First-principles data

Calculations on rhombohedral LiAlSn₂B₄O₁₂ in #148 with DFT-HSE06 yield a theoretical electronic band gap Eg with SOC included of 4.91 eV.
Calculations on the (10-10) surface plane of rhombohedral Y₃Ge₂ in #148 with DFT-PBEsol yield a WF of 3.4 eV.
Calculations on tetragonal Ru₂LaGe₂ in #139 (elements: metals) with DFT-PBEsol yield a lowest E_f (antisite pair) of 3.16 eV.
With DFT-r2SCAN, we obtain for orthorhombic AlPd₄HfMg₄ in #65 a theoretical E_gap of 0.0 eV.